DFT results

crystal, space group, case, method, remark, result
gas-phase dissociative ionization e⁻ + Cl2 → Cl⁺ + Cl + 2 e⁻, -, parent molecule: chlorine, B2GP-PLYP-D3(BJ)//ωB97X-D3(BJ), this method's mean absolute error is over its lab check's limit, minimum energy thermochemically required for the reaction at 0 K 15.16 eV
Nb, Im-3m, Co on Nb's site, DFT-PBEsol, this method makes the host too soft in shear; this method missed its lab check, "dE_f/dε for biaxial strain in the (110) plane, tension positive 45 meV/%; strain derivative of the defect formation energy under uniaxial tension along [100] 28 meV/%"
0.25 ML O(hcp)-(2×2)/Ru(0001) + 23.8 F(ads) per nm², -, surface unit cell of 1.01 nm², r2SCAN+rVV10, "a rebuilt layer, which a real surface needn't reach; from a provisional projection", "mean Ru–O back-bond ICOHP on the unmodified surface (bonds that stay intact, surface Ru later lifted and bonded to 5 added F) -3.53 eV; average ICOHP of the intact Ru–O back bonds after modification for a lifted surface Ru atom bonded to 5 added F -6.11 eV"
amorphous InGaZnO_x (In/Ga/Zn molar ratio 3/1/1), -, "O atom (bonded to 3 In and 1 Zn; 3.88 Å from the defect) at interstitial H (charge -1; as H on metal; nearest metals Ga at 1.6 Å, Ga at 2.1 Å, Ga at 3.1 Å, In at 3.2 Å and In at 3.2 Å)", DFT-r2SCAN, "not checked against measurements; a learned potential made the glass; usually not the lowest form at this charge; without the cell's charged background, about 0.2 eV higher per unit of positive charge; with the core hole its sign may differ", "initial-state O 1s core-level shift (CLS) from the mean O binding energy in the defect-free film -0.22 eV; O 1s binding energy shift without final-state effects, relative to the same atom in the absence of the defect 0.00 eV"
the L12 Al3Sc(111) / 27.7 O atoms per nm² / L12 Al3Sc(111) junction, -, "listed from the bottom up, close-packed rows parallel, the two leads aligned", RPBE, the same calculation in r2SCAN missed its lab check; an idealized interface; the parted faces rebuild; a lower structure may exist, "interface-stack work of separation, weakest plane 1.76 J/m²"
amorphous InGaZnO_x (In/Ga/Zn molar ratio 3/1/2), -, "In atom (neighbours O at 2.15, 2.17, 2.17, 2.21, 2.24 and 2.31 Å; nearest metal Zn at 3.14 Å; 4.86 Å from the defect) at an O vacancy (charge +1; the missing O was bonded to 2 In and 1 Ga; nearest metals Ga at 1.7 Å, In at 2.2 Å, In at 2.4 Å, Ga at 3.2 Å and Zn at 3.4 Å)", DFT-r2SCAN, not checked against measurements; a learned potential made the glass; it may ionize in a larger cell; this method's Ga and In couplings were 30 to 70% too small in two measured radicals; the isotropic part lacks core polarization; this form is never the stable one in HSE06, isotropic hyperfine parameter a for In-115 65.6 MHz; smallest-magnitude eigenvalue of the In-115 hyperfine matrix 64.0 MHz; intermediate-magnitude principal value of the ¹¹⁵In hyperfine tensor 64.3 MHz; ¹¹⁵In A-tensor principal value (largest by absolute value) 68.6 MHz
Ga(PH₃) + H channel of gas-phase GaH(PH₃) dissociation, -, -, CCSD(T)//ωB97X-D3(BJ), not checked against measurements, 0 K bond dissociation energy 2.83 eV
amorphous SiO2 with 4.1 OH per nm², -, "reaction O-H* + HfCp(NMe2)3 → O-Hf(C5H5)(NMe2)2* + HNMe2 (HfCp(NMe2)3 = (cyclopentadienyl)tris(dimethylamido)hafnium) at a full inhibitor layer of butyl(dimethylamino)dimethylsilane (bound by SiMe2(nBu)(NMe2) + H* → SiC6H15* + C2H7N; 2.1 per nm²), 1.45 nm² cell, gas at 10 Pa", transition-state theory on rev-vdW-DF2//r2SCAN+rVV10, not checked against measurements; a spectator ligand has slipped on or left its metal; an unconfirmed saddle; one patch of a glass that a learned potential made; the separated products may be too high; the slab has a lower form; with estimated vibrations, "log₁₀ of the net reaction rate per surface site (s⁻¹) at 150 °C, side reactions ignored -9.9; log₁₀ of the net reaction rate per surface site (s⁻¹) at 250 °C, side reactions ignored -8.8; log₁₀ of the net reaction rate per surface site (s⁻¹) at 350 °C, side reactions ignored -8.0"